First-principles data

W substituting for Se in free-standing monolayer 2H-MoSe₂ was studied in r²SCAN+rVV10 (remark: a lower bound, as the guest's own compounds aren't counted; not checked against measurements), where its formation energy when neutral (Mo-rich, with W from bcc W) equals 5.16 eV and its formation energy when neutral (Se-rich, with W from bcc W) equals 6.18 eV.